Relaxed structures from a DFT study of the Se vacancy at the Zn core of the 30° Shockley partial in ZnSe (F-43m)

They can include metastable forms and reference structures, such as a clean host or a free molecule. Learned potentials proposed many of the starting structures, and made any amorphous part.

The defect in the perfect supercell (Se287Zn288, charge -1, net moment 1 μB), relaxed in r2SCAN:
575
Lattice="20.8208 -19.63 0 20.8208 19.63 0 0 0 16.0279" pbc="T T T"
Se 20.819 -17.177 0.005
Zn 23.131 -16.357 0.001
Se 16.199 -13.899 0.006
Zn 18.511 -13.084 0.002
Se 11.569 -10.638 0.004
Se 18.512 -10.628 -0.001
Zn 13.881 -9.817 0.002
Se 13.882 -7.361 0.001
Zn 9.252 -6.547 0.003
Se 9.252 -4.091 0.002
Se 36.959 -4.072 0.004
Zn 4.612 -3.276 0.005
Zn 11.566 -3.27 -0.001
Se 4.623 -0.82 0.003
Se 39.318 -0.818 0.015
Zn 6.936 0.002 0
Zn 34.701 0.029 0.005
Zn 41.626 -0.004 0.009
Se 34.709 2.477 0.016
Zn 37.021 3.274 0.009
Se 30.082 5.704 0.003
Zn 25.453 6.537 0.002
Zn 32.391 6.534 0.004
Se 25.448 8.993 0.004
Zn 20.812 9.82 -0.001
Zn 27.763 9.806 0.004
Se 20.809 12.272 0.003
Se 27.76 12.262 0.005
Zn 23.121 13.086 0.005
Se 23.119 15.54 0.006
Zn 18.45 16.357 0
Zn 33.576 -6.516 1.918
Zn 29.065 -3.293 1.89
Se 15.003 9.061 1.934
Zn 19.665 -16.357 2.009
Se 19.67 -13.9 2.006
Se 26.608 -13.901 1.997
Zn 15.04 -13.087 2.009
Zn 21.983 -13.081 2.001
Se 15.04 -10.63 2.006
Se 21.988 -10.626 1.998
Se 28.923 -10.624 1.989
Zn 17.354 -9.812 2.003
Zn 24.304 -9.805 1.992
Zn 31.234 -9.783 1.98
Se 10.41 -7.364 2.007
Se 17.356 -7.356 2.001
Se 24.313 -7.351 1.99
Se 31.246 -7.342 1.968
Zn 12.724 -6.543 2.004
Zn 19.672 -6.538 1.997
Zn 26.634 -6.529 1.978
Se 5.777 -4.093 2.009
Se 12.725 -4.088 2.003
Se 19.677 -4.083 1.996
Se 26.696 -4.078 1.964
Se 33.568 -4.072 1.957
Zn 8.09 -3.273 2.006
Zn 15.04 -3.267 1.999
Zn 21.998 -3.27 1.993
Zn 35.874 -3.291 2.045
Se 1.152 -0.819 2.01
Se 8.096 -0.818 2.003
Se 15.04 -0.812 1.997
Se 21.989 -0.814 1.995
Se 28.948 -0.834 1.984
Se 35.861 -0.818 2.016
Zn 3.463 -0.002 2.007
Zn 10.409 0.006 1.999
Zn 17.355 0.009 1.995
Zn 24.31 -0.004 1.992
Zn 31.271 -0.046 1.98
Zn 38.16 -0.003 2.019
Se 31.247 2.425 2.002
Se 3.47 2.454 2.004
Se 10.412 2.46 1.996
Se 17.351 2.464 1.992
Se 24.299 2.452 1.999
Se 38.176 2.457 2.014
Zn 5.782 3.275 2
Zn 12.724 3.29 1.992
Zn 19.668 3.279 1.996
Zn 26.619 3.26 2.001
Zn 33.548 3.27 2.018
Se 12.722 5.743 1.986
Se 19.663 5.732 1.995
Se 26.61 5.718 2.006
Se 33.547 5.728 2.013
Zn 21.978 6.545 2.001
Zn 28.927 6.527 2.006
Zn 8.101 6.556 1.992
Zn 15.024 6.603 1.97
Se 21.974 8.999 2.003
Se 28.921 8.986 2.009
Zn 17.328 9.837 1.987
Zn 24.288 9.813 2.007
Zn 31.232 9.809 2.008
Se 17.319 12.285 1.979
Se 24.285 12.267 2.009
Zn 19.633 13.094 1.998
Zn 26.599 13.081 2.01
Se 19.638 15.547 2.006
Zn 21.953 16.354 2.009
Se 20.823 -17.175 4.013
Zn 23.134 -16.357 4.008
Se 16.198 -13.902 4.013
Se 23.137 -13.903 4.005
Zn 18.51 -13.085 4.009
Zn 25.451 -13.082 4.001
Se 11.569 -10.635 4.013
Se 18.513 -10.628 4.006
Se 25.453 -10.63 3.998
Zn 13.882 -9.816 4.01
Zn 20.828 -9.809 4.001
Zn 27.769 -9.807 3.992
Se 13.883 -7.359 4.008
Se 20.832 -7.354 3.999
Se 27.774 -7.358 3.988
Zn 9.25 -6.548 4.011
Zn 16.197 -6.539 4.004
Zn 23.151 -6.537 3.992
Zn 30.098 -6.544 3.973
Se 9.249 -4.092 4.011
Se 16.201 -4.084 4.003
Se 23.173 -4.084 3.987
Se 30.099 -4.092 3.976
Zn 4.614 -3.276 4.013
Zn 11.564 -3.271 4.006
Zn 18.518 -3.265 4
Zn 25.507 -3.279 3.965
Zn 32.413 -3.279 3.97
Se 4.623 -0.821 4.011
Se 11.567 -0.816 4.003
Se 18.513 -0.81 3.999
Se 25.469 -0.823 3.993
Se 32.403 -0.823 4.015
Se 39.329 -0.815 4.021
Zn 6.935 -0.001 4.007
Zn 13.881 0.008 4
Zn 20.832 0.004 3.999
Zn 27.793 -0.023 3.99
Zn 34.715 -0.008 4.015
Se 27.775 2.438 4.003
Se 6.94 2.453 4.004
Se 13.88 2.462 3.995
Se 20.825 2.459 4
Se 34.707 2.453 4.02
Zn 30.094 3.246 4.007
Zn 9.253 3.277 4
Zn 16.19 3.295 3.989
Zn 23.144 3.27 4.004
Zn 37.017 3.27 4.016
Se 9.254 5.728 3.996
Se 23.136 5.725 4.006
Se 30.082 5.707 4.012
Se 16.182 5.751 3.975
Zn 25.453 6.536 4.01
Zn 32.391 6.538 4.016
Zn 11.566 6.558 3.992
Zn 18.5 6.557 3.995
Se 11.566 9.006 3.984
Se 18.493 9.009 3.991
Se 25.446 8.992 4.012
Zn 13.88 9.836 3.972
Zn 20.808 9.822 4.003
Zn 27.763 9.802 4.015
Se 13.873 12.283 3.955
Se 20.804 12.275 4.004
Se 27.758 12.26 4.014
Zn 16.186 13.09 4.001
Zn 23.119 13.086 4.011
Se 23.12 15.541 4.016
Zn 18.507 16.359 4.028
Zn 20.817 19.629 4.016
Se 37.024 -4.088 4.052
Zn 19.661 -16.36 6.016
Se 19.665 -13.904 6.013
Se 26.604 -13.906 6.005
Zn 15.038 -13.09 6.017
Zn 21.978 -13.086 6.009
Se 15.04 -10.633 6.013
Se 21.98 -10.631 6.006
Se 28.919 -10.633 5.997
Zn 17.354 -9.813 6.01
Zn 24.295 -9.813 6.001
Se 10.41 -7.366 6.015
Se 17.356 -7.357 6.007
Se 24.298 -7.36 5.998
Se 31.233 -7.362 5.988
Zn 12.723 -6.545 6.012
Zn 19.672 -6.538 6.002
Zn 26.619 -6.545 5.991
Zn 33.548 -6.539 5.967
Se 5.769 -4.094 6.021
Se 12.725 -4.089 6.009
Se 19.683 -4.083 6
Se 26.623 -4.092 5.993
Se 33.544 -4.089 6.006
Zn 8.085 -3.276 6.015
Zn 15.041 -3.267 6.006
Zn 22.007 -3.272 5.992
Zn 28.945 -3.284 5.985
Zn 35.855 -3.276 6.05
Se 1.152 -0.819 6.022
Se 8.092 -0.821 6.011
Se 15.039 -0.812 6.003
Se 21.993 -0.817 6
Se 28.934 -0.829 6.006
Se 35.86 -0.82 6.029
Zn 3.463 -0.003 6.016
Zn 10.407 0 6.007
Zn 17.353 0.013 6
Zn 24.315 -0.01 6.002
Zn 31.253 -0.021 6.027
Zn 38.169 -0.006 6.026
Se 24.303 2.447 6.006
Se 31.242 2.437 6.022
Se 3.469 2.452 6.013
Se 10.408 2.453 6.004
Se 17.346 2.469 5.996
Se 38.172 2.453 6.021
Zn 5.782 3.271 6.008
Zn 12.722 3.278 6.001
Zn 19.664 3.281 6.002
Zn 26.624 3.254 6.011
Zn 33.553 3.259 6.025
Se 12.721 5.729 5.995
Se 19.657 5.735 6.002
Se 26.611 5.712 6.013
Se 33.548 5.719 6.019
Zn 8.098 6.547 6.001
Zn 21.974 6.548 6.007
Zn 28.931 6.516 6.023
Zn 15.034 6.554 5.991
Se 15.031 9.002 5.981
Se 21.966 9.003 6.01
Se 28.922 8.978 6.018
Zn 10.415 9.82 5.991
Zn 17.343 9.823 6.003
Zn 24.283 9.813 6.014
Zn 31.231 9.807 6.018
Se 17.344 12.273 6.01
Se 24.278 12.269 6.018
Zn 19.653 13.089 6.016
Zn 26.594 13.081 6.016
Se 19.657 15.543 6.038
Zn 21.967 16.356 6.027
Se 20.817 -17.179 8.021
Zn 23.129 -16.362 8.017
Se 16.194 -13.909 8.02
Se 23.132 -13.907 8.013
Zn 18.506 -13.09 8.017
Zn 25.446 -13.088 8.009
Se 11.568 -10.644 8.02
Se 18.508 -10.634 8.014
Se 25.447 -10.635 8.005
Zn 13.881 -9.821 8.018
Zn 20.822 -9.815 8.01
Zn 27.763 -9.815 8.001
Se 13.883 -7.363 8.015
Se 20.823 -7.359 8.006
Se 27.764 -7.365 7.997
Zn 30.086 -6.552 8.001
Zn 9.249 -6.548 8.017
Zn 16.197 -6.542 8.011
Zn 23.14 -6.543 8.001
Se 9.25 -4.093 8.016
Se 16.202 -4.086 8.008
Se 23.152 -4.089 8.003
Se 30.083 -4.1 7.999
Zn 4.603 -3.279 8.028
Zn 11.564 -3.272 8.013
Zn 18.52 -3.267 8.004
Zn 25.476 -3.279 8.006
Zn 32.401 -3.293 8.041
Se 4.619 -0.824 8.021
Se 11.566 -0.818 8.011
Se 18.512 -0.811 8.003
Se 25.468 -0.824 8.009
Se 32.399 -0.839 8.037
Se 39.319 -0.821 8.033
Zn 6.932 -0.005 8.016
Zn 13.88 0.006 8.008
Zn 20.832 0.001 8.004
Zn 27.793 -0.021 8.023
Zn 34.709 -0.021 8.043
Zn 41.628 -0.005 8.025
Se 6.937 2.449 8.012
Se 27.775 2.437 8.02
Se 34.703 2.441 8.029
Se 13.879 2.459 8.005
Se 20.823 2.456 8.004
Zn 30.103 3.219 8.05
Zn 9.251 3.271 8.008
Zn 16.192 3.286 8.005
Zn 23.142 3.268 8.008
Zn 37.011 3.263 8.025
Se 9.252 5.722 8.004
Se 16.186 5.74 8.003
Se 23.134 5.724 8.009
Se 30.085 5.688 8.029
Zn 11.565 6.548 8.001
Zn 25.451 6.534 8.014
Zn 32.39 6.527 8.025
Zn 18.501 6.558 8.009
Se 11.564 8.995 7.996
Se 18.494 9.01 8.016
Se 25.445 8.991 8.015
Zn 13.879 9.815 7.99
Zn 20.808 9.823 8.018
Zn 27.761 9.803 8.018
Se 13.881 12.26 7.966
Se 20.804 12.277 8.029
Se 27.757 12.26 8.019
Zn 16.187 13.092 8.018
Zn 23.118 13.087 8.024
Se 23.106 15.541 8.044
Zn 18.487 16.352 8.046
Se 36.999 -4.088 8.063
Zn 19.654 -16.367 10.025
Se 19.661 -13.91 10.021
Se 26.601 -13.91 10.012
Zn 15.034 -13.101 10.026
Zn 21.974 -13.091 10.017
Se 15.037 -10.642 10.021
Se 21.976 -10.636 10.013
Se 28.916 -10.638 10.003
Zn 17.35 -9.819 10.018
Zn 24.292 -9.817 10.009
Zn 31.229 -9.803 9.998
Se 10.41 -7.366 10.02
Se 17.353 -7.362 10.015
Se 24.288 -7.364 10.005
Se 31.231 -7.363 10.001
Zn 33.566 -6.553 9.974
Zn 12.724 -6.545 10.018
Zn 19.669 -6.542 10.011
Zn 26.605 -6.546 9.998
Se 5.776 -4.095 10.025
Se 12.726 -4.09 10.016
Se 19.675 -4.086 10.01
Se 26.632 -4.095 10.011
Zn 8.089 -3.275 10.021
Zn 15.041 -3.269 10.012
Zn 21.996 -3.273 10.01
Zn 28.968 -3.292 10.031
Se 1.14 -0.825 10.031
Se 8.094 -0.821 10.019
Se 15.039 -0.814 10.011
Se 21.987 -0.818 10.008
Se 28.942 -0.84 10.029
Se 35.845 -0.838 10.048
Zn 3.454 -0.009 10.024
Zn 10.407 0.002 10.015
Zn 17.355 0.008 10.008
Zn 24.308 -0.008 10.012
Zn 38.144 -0.014 10.037
Se 3.464 2.446 10.02
Se 24.297 2.449 10.012
Se 38.165 2.445 10.029
Se 10.409 2.455 10.013
Se 17.349 2.462 10.008
Zn 33.542 3.24 10.039
Zn 5.777 3.267 10.016
Zn 12.723 3.281 10.009
Zn 19.666 3.277 10.009
Zn 26.616 3.257 10.021
Se 12.722 5.732 10.007
Se 19.661 5.73 10.01
Se 26.608 5.715 10.018
Se 33.544 5.703 10.027
Zn 8.095 6.543 10.008
Zn 21.976 6.544 10.014
Zn 28.925 6.524 10.023
Zn 15.031 6.571 10.01
Se 15.02 9.023 10.014
Se 21.973 8.998 10.017
Se 28.919 8.983 10.021
Zn 17.332 9.842 10.022
Zn 24.287 9.811 10.02
Zn 31.231 9.807 10.022
Se 17.323 12.293 10.041
Se 24.284 12.266 10.025
Zn 19.634 13.099 10.033
Zn 26.598 13.079 10.023
Zn 21.917 16.349 10.049
Se 33.534 -4.117 10.053
Zn 35.84 -3.309 10.098
Zn 31.3 -0.132 10.122
Se 31.252 2.364 10.051
Se 19.592 15.55 10.085
Se 20.81 -17.189 12.028
Zn 23.122 -16.368 12.024
Se 16.189 -13.923 12.028
Se 23.13 -13.913 12.02
Zn 18.5 -13.097 12.025
Zn 25.443 -13.092 12.017
Se 11.568 -10.641 12.025
Se 18.506 -10.639 12.021
Se 25.443 -10.641 12.013
Zn 13.88 -9.82 12.023
Zn 20.821 -9.817 12.018
Zn 27.76 -9.822 12.009
Se 13.882 -7.363 12.021
Se 20.825 -7.361 12.015
Se 27.739 -7.377 12
Zn 30.045 -6.554 12.012
Zn 9.251 -6.548 12.024
Zn 16.196 -6.543 12.018
Zn 23.143 -6.543 12.013
Se 9.252 -4.092 12.023
Se 16.199 -4.087 12.016
Se 23.155 -4.089 12.014
Se 30.123 -4.118 12.025
Zn 4.61 -3.278 12.027
Zn 11.566 -3.271 12.02
Zn 18.516 -3.268 12.014
Zn 25.483 -3.28 12.02
Se 4.62 -0.823 12.026
Se 11.567 -0.817 12.018
Se 18.511 -0.813 12.012
Se 25.461 -0.824 12.016
Se 39.298 -0.833 12.041
Zn 6.933 -0.001 12.022
Zn 13.881 0.007 12.015
Zn 20.83 0.001 12.012
Zn 27.787 -0.024 12.032
Zn 41.61 -0.018 12.034
Se 27.771 2.438 12.022
Se 34.691 2.41 12.036
Se 6.938 2.453 12.019
Se 13.88 2.46 12.013
Se 20.823 2.456 12.013
Zn 30.095 3.237 12.027
Zn 36.997 3.244 12.035
Zn 9.251 3.278 12.016
Zn 16.193 3.288 12.012
Zn 23.141 3.268 12.016
Se 9.254 5.73 12.013
Se 16.188 5.742 12.013
Se 23.135 5.724 12.017
Se 30.081 5.7 12.025
Zn 25.451 6.536 12.021
Zn 32.389 6.53 12.027
Zn 11.566 6.562 12.009
Zn 18.503 6.556 12.014
Se 11.563 9.01 12.003
Se 18.5 9.007 12.016
Se 25.447 8.992 12.024
Zn 20.812 9.821 12.021
Zn 27.762 9.804 12.025
Zn 13.861 9.877 12.021
Se 13.839 12.325 12.021
Se 20.807 12.272 12.03
Se 27.76 12.261 12.026
Zn 23.119 13.083 12.029
Zn 16.138 13.152 12.033
Se 23.116 15.537 12.033
Se 32.434 -1.081 12.097
Zn 34.654 -0.063 12.066
Zn 18.341 16.339 12.095
Se 36.817 -4.046 12.214
Zn 32.603 -3.764 12.376
Zn 33.383 -5.932 13.735
Zn 19.646 -16.373 14.03
Se 19.661 -13.913 14.027
Se 26.611 -13.899 14.019
Zn 15.036 -13.094 14.028
Zn 21.974 -13.09 14.023
Se 15.038 -10.636 14.027
Se 21.98 -10.634 14.02
Se 28.936 -10.612 14.009
Zn 17.352 -9.816 14.024
Zn 24.296 -9.813 14.017
Zn 31.253 -9.754 14.003
Se 10.411 -7.365 14.027
Se 17.354 -7.36 14.022
Se 24.299 -7.359 14.016
Se 31.262 -7.307 13.985
Zn 12.724 -6.544 14.025
Zn 19.67 -6.54 14.019
Zn 26.619 -6.539 14.015
Se 5.777 -4.094 14.03
Se 12.726 -4.089 14.023
Se 19.676 -4.085 14.018
Se 26.651 -4.088 14.019
Zn 8.09 -3.274 14.026
Zn 15.041 -3.268 14.02
Zn 21.997 -3.272 14.016
Zn 28.999 -3.311 14.04
Se 1.146 -0.822 14.033
Se 8.095 -0.819 14.025
Se 15.04 -0.813 14.018
Se 21.986 -0.817 14.016
Se 28.948 -0.84 14.021
Zn 31.295 -0.066 14.006
Zn 3.458 -0.004 14.029
Zn 10.409 0.005 14.021
Zn 17.354 0.009 14.016
Zn 24.307 -0.006 14.019
Zn 38.125 -0.04 14.043
Se 31.247 2.407 14.024
Se 38.159 2.43 14.036
Se 3.469 2.452 14.026
Se 10.411 2.458 14.019
Se 17.35 2.463 14.015
Se 24.297 2.45 14.02
Zn 5.782 3.277 14.023
Zn 12.723 3.287 14.016
Zn 19.667 3.278 14.017
Zn 26.617 3.26 14.023
Zn 33.545 3.255 14.03
Se 12.723 5.739 14.012
Se 19.663 5.731 14.016
Se 26.608 5.718 14.025
Se 33.546 5.716 14.029
Zn 21.978 6.545 14.021
Zn 28.926 6.525 14.027
Zn 8.104 6.566 14.015
Zn 15.03 6.581 14.014
Se 15.025 9.033 14.009
Se 21.974 8.998 14.024
Se 28.92 8.984 14.028
Zn 17.338 9.846 14.015
Zn 24.288 9.812 14.028
Zn 31.232 9.808 14.028
Se 17.322 12.289 14.024
Se 24.286 12.266 14.031
Zn 19.631 13.087 14.033
Zn 26.599 13.081 14.03
Se 19.629 15.54 14.037
Zn 21.942 16.353 14.032
Se 35.821 -0.862 14.06
Zn 35.259 -3.322 14.309
Zn 32.943 -3.326 15.647
Se 13.773 12.442 15.83
Se 30.339 -4.045 15.945
Se 23.139 -13.901 16.026
Zn 25.453 -13.076 16.021
Se 25.463 -10.622 16.018
Zn 20.827 -9.81 16.024
Zn 27.781 -9.789 16.01
Se 20.829 -7.356 16.022
Se 27.798 -7.338 16.008
Zn 16.197 -6.541 16.025
Zn 23.147 -6.538 16.019
Zn 30.116 -6.477 15.978
Se 16.2 -4.085 16.024
Se 23.159 -4.085 16.019
Zn 18.517 -3.267 16.021
Zn 25.486 -3.278 16.016
Se 32.435 -0.867 16.014
Se 11.568 -0.815 16.024
Se 18.512 -0.812 16.02
Se 25.466 -0.82 16.019
Zn 13.882 0.009 16.021
Zn 20.83 0.002 16.02
Zn 27.793 -0.015 16.01
Se 27.772 2.444 16.026
Se 6.942 2.457 16.025
Se 13.881 2.462 16.018
Se 20.825 2.457 16.02
Zn 30.096 3.24 16.023
Zn 9.255 3.286 16.021
Zn 16.193 3.291 16.018
Zn 23.142 3.27 16.023
Se 9.26 5.739 16.017
Se 16.189 5.744 16.012
Se 23.136 5.725 16.026
Zn 11.572 6.58 16.011
Zn 18.505 6.559 16.018
Se 11.571 9.031 16.005
Se 18.499 9.009 16.018
Zn 13.843 9.982 15.952
Zn 16.112 13.114 16.016
